crystal	space group	system	method	remark	result
Ti-Ag-Al compound TiAg$_{2}$Al	P4/mmm	(110)-oriented surface, 8.4 Å slab	PBEsol	-	surface energy 1.4 J/m2
KHI$_{2}$	I4/mcm	(100)-oriented surface, 7.9 Å slab	HSE12s	-	CBM depth below vacuum 1.9 eV
iron bismuth hafnium oxide FeBi$_{2}$HfO$_{6}$	P2$_{1}$/c	(010)-oriented surface, 12.0 Å slab	r²SCAN+rVV10	doubtful: it includes the strain energy of another functional's geometry	surface energy 1.0 J/m2
Ce-Y-Cd compound Ce$_{2}$YCd$_{9}$	Immm	-	HSE06	doubtful: it includes the strain energy of another functional's geometry	formation energy -0.4 eV per atom
Al$_{2}$GeS	I$\bar{4}$2d	(110)-oriented surface, 9.9 Å slab	r2SCAN	-	ionization potential (IP) 5.2 eV
ordered CuAlTe$_{0.5}$Se$_{0.5}$S	P1	-	HSE12	-	calculated band gap 2.7 eV
La$_{8}$Ge$_{5}$Te	I$\bar{4}$	$\mathrm{Pb_{Ge}}$ center (site 1 of 2), 1 out of 10	optPBE-vdW	-	density of states within about 0.4 eV of the Fermi energy 0.773 states/eV per atom
half-Heusler ZrNiBi	-	$\mathrm{Cu_{Ni}}$ center, 1 out of 8	BEEF-vdW	-	substitution energy 1.3 eV
yttrium tin selenide Y$_{5}$SnSe$_{4}$	I4/m	$\mathrm{Te_{Se}}$ center, 1 out of 12	MACE-MPA-0 (machine-learned potential)	-	substitution energy 0.9 eV
CdHg2S2Se	Cmc21	(010) surface, 3.6 Å film	SG4	doubtful: it includes the strain energy of another functional's geometry	surface energy 0.2 J/m2
Pt$_{3}$TeS$_{4}$Se	-	$\mathrm{P_{S}}$ center (site 1 of 2) in a sheet, 1 out of 16	HSE06	doubtful: it includes the strain energy of another functional's geometry	substitution energy 1.2 eV
Sr2MnGe2O7	P-421m	S substituting for O (site 2 of 3), 1 in 28	r2SCAN	-	total magnetization of the cell 20 Bohr magnetons; largest atomic spin magnetic moment 4.202 Bohr magnetons